Calculated properties

formula & space group & case & method & energy in BEEF-vdW above the mixture of its competing phases [meV per atom] \\
\hline
Ta5W4B2 & Cmmm, orthorhombic & compare: mixture & BEEF-vdW against the same mixture relaxed again & 21 \\